Computed values

H2* dissociation to 2 H* on PF3/Ir(111) at a coverage of 2.9 PF3/nm², periodic surface cell of 1.03 square nanometres | harmonic transition-state theory on rev-vdW-DF2 (remark: this method missed its lab check on clean surfaces' barriers; a stray imaginary mode, so a lower structure may lie near; the saddle is mainly another motion than the bond's breaking) | log10 of the forward rate constant in s⁻¹ (200 °C) 10.7 | log10 of the forward rate constant in s⁻¹ (300 °C) 10.9 | log10 of the forward rate constant in s⁻¹ (400 °C) 11.1 | log10 of the backward rate constant in s⁻¹ (300 °C, per site at unit coverages) 6.2 | log10 of the reaction probability per collision from the gas (300 °C, if the layer doesn't block it) -0.6
loss of one H atom from adsorbed H2O to the Rh(100) surface, leaving OH* and H* | harmonic transition-state theory on optB88-vdW//rev-vdW-DF2 (remark: the same calculation in rev-vdW-DF2 missed its lab check on barriers) | log10 of the forward rate constant in s⁻¹ (200 °C) 6.7 | log10 of the forward rate constant in s⁻¹ (300 °C) 7.6 | log10 of the forward rate constant in s⁻¹ (400 °C) 8.2 | log10 of the backward rate constant in s⁻¹ (300 °C, per site at unit coverages) 5.2 | log10 of the reaction probability per collision from the gas (300 °C) -2.8
Si3H8* → SiH3SiH2* + SiH3* on tetragonal MoSi2(112) (Si-terminated) with 14.5 F/nm² preadsorbed, periodic surface cell of 1.24 square nanometres | harmonic transition-state theory on rev-vdW-DF2 (remark: this method missed its lab check on clean surfaces' barriers; the surface itself rearranges; the layer rearranges into a lower form than its reference; the layer has a lower arrangement that the search missed; counts from the reactant's rearranged layer; may include a further rebuilding of the surface; no saddle, and the path may rise further) | log10 of the forward rate constant in s⁻¹ (200 °C) -12.4 | log10 of the forward rate constant in s⁻¹ (300 °C) -7.7 | log10 of the forward rate constant in s⁻¹ (400 °C) -4.4
N2H4(ad) → NH2NH(ad) + H(ad) on EtCp/Ru(10-15) (EtCp precoverage 1.8 × 10¹⁴ cm⁻²), periodic surface cell of 1.69 square nanometres | harmonic transition-state theory on r²SCAN+rVV10//rev-vdW-DF2 (remark: the same calculation in rev-vdW-DF2 missed its lab check on clean surfaces' barriers) | log10 of the forward rate constant in s⁻¹ (200 °C) 8.2 | log10 of the forward rate constant in s⁻¹ (300 °C) 9.1 | log10 of the forward rate constant in s⁻¹ (400 °C) 9.7 | log10 of the backward rate constant in s⁻¹ (300 °C, per site at unit coverages) -1.2
Mo(PF3)6* dissociation into Mo(PF3)5* and PF3* on N-precovered Mo(110) (4.6 N/nm²), periodic surface cell of 1.75 square nanometres | harmonic transition-state theory on RPBE//rev-vdW-DF2 (remark: the layer rearranges into a higher form than its reference, and a lower one may exist; the search may have missed a lower arrangement of the layer; only an estimate, as no saddle converged; the reactant is unbound in this method, so this means little) | log10 of the forward rate constant in s⁻¹ (200 °C) -17.4 | log10 of the forward rate constant in s⁻¹ (300 °C) -12.1 | log10 of the forward rate constant in s⁻¹ (400 °C) -8.4
reaction CuCl* + Al* → AlCl* + Cu* on Al/Cu-terminated θ-CuAl2(101) | harmonic transition-state theory on r²SCAN+rVV10//rev-vdW-DF2 (remark: the same calculation in rev-vdW-DF2 missed its lab check on barriers) | log10 of the forward rate constant in s⁻¹ (200 °C, per site at unit coverages) 5.9 | log10 of the forward rate constant in s⁻¹ (300 °C, per site at unit coverages) 7.1 | log10 of the forward rate constant in s⁻¹ (400 °C, per site at unit coverages) 7.9 | log10 of the backward rate constant in s⁻¹ (300 °C, per site at unit coverages) 6.3
reaction CoCp(CO)2* → CoCp(CO)* + CO* on Co/Si-terminated CoSi2(110) | harmonic transition-state theory on r²SCAN+rVV10//rev-vdW-DF2 (remark: the same calculation in rev-vdW-DF2 missed its lab check on barriers; it probably has a faster way to split) | log10 of the forward rate constant in s⁻¹ (200 °C) 7.8 | log10 of the forward rate constant in s⁻¹ (300 °C) 8.7 | log10 of the forward rate constant in s⁻¹ (400 °C) 9.4 | log10 of the backward rate constant in s⁻¹ (300 °C, per site at unit coverages) -3.2 | log10 of the reaction probability per collision from the gas (300 °C) 0.0
elementary step CH3OH* → CH3O* + H* on the Al/Cu-terminated η2-CuAl(001) surface, with cell axes ordered b < c < a | harmonic transition-state theory on rev-vdW-DF2 (remark: this method missed its lab check on barriers) | log10 of the forward rate constant in s⁻¹ (200 °C) 9.9 | log10 of the forward rate constant in s⁻¹ (300 °C) 10.3 | log10 of the forward rate constant in s⁻¹ (400 °C) 10.7 | log10 of the backward rate constant in s⁻¹ (300 °C, per site at unit coverages) 2.6 | log10 of the reaction probability per collision from the gas (300 °C) 0.0
the reaction COH* → CO* + H* on Pt(111) | harmonic transition-state theory on r²SCAN+rVV10//rev-vdW-DF2 (remark: the same calculation in rev-vdW-DF2 missed its lab check on barriers) | log10 of the forward rate constant in s⁻¹ (200 °C) 3.6 | log10 of the forward rate constant in s⁻¹ (300 °C) 5.3 | log10 of the forward rate constant in s⁻¹ (400 °C) 6.4 | log10 of the backward rate constant in s⁻¹ (300 °C, per site at unit coverages) -0.7
cyclo[CH(SiH2)CHCHCHCH]* -> (Cp)* + SiH2* on Si-terminated Mo5Si3(110) | harmonic transition-state theory on r²SCAN+rVV10//rev-vdW-DF2 (remark: the same calculation in rev-vdW-DF2 missed its lab check on barriers) | log10 of the forward rate constant in s⁻¹ (200 °C) 2.8 | log10 of the forward rate constant in s⁻¹ (300 °C) 4.7 | log10 of the forward rate constant in s⁻¹ (400 °C) 6.1 | log10 of the backward rate constant in s⁻¹ (300 °C, per site at unit coverages) 8.6
SiH3CH3* → SiH2CH3* + H* on F-precovered, Si-terminated TaSi2(10-12) (15.7 F/nm²), periodic surface cell of 1.53 square nanometres | harmonic transition-state theory on rev-vdW-DF2 (remark: this method missed its lab check on clean surfaces' barriers; the surface itself rearranges; the layer rearranges into a lower form than its reference; the layer has a lower arrangement that the search missed; counts from the reactant's rearranged layer; the search may have missed a lower arrangement of the layer; may include a further rebuilding of the surface) | log10 of the forward rate constant in s⁻¹ (200 °C) 7.4 | log10 of the forward rate constant in s⁻¹ (300 °C) 8.3 | log10 of the forward rate constant in s⁻¹ (400 °C) 8.9
the reaction SiCl3* → SiCl2* + Cl* on Ni-terminated δ-Ni2Si(100) (axes b < a < c) precovered with 13.4 Si per nm², 1.05 nm² cell | harmonic transition-state theory on RPBE//rev-vdW-DF2 (remark: the surface itself rearranges; the barrier may be too high, as the path starts above the reactants' lowest state; the saddle has no imaginary mode on a rigid slab) | log10 of the forward rate constant in s⁻¹ (200 °C) 3.7 | log10 of the forward rate constant in s⁻¹ (300 °C) 5.2 | log10 of the forward rate constant in s⁻¹ (400 °C) 6.2